[HSE06 + spin-orbit coupling] Ba3MoO6 in P21/c, electrons: S (300 K, doping 1e+18 cm⁻³) = -528 μV/K, S (300 K, doping 1e+19 cm⁻³) = -335 μV/K, S (300 K, doping 1e+20 cm⁻³) = -174 μV/K, S (300 K, doping 1e+21 cm⁻³) = -60 μV/K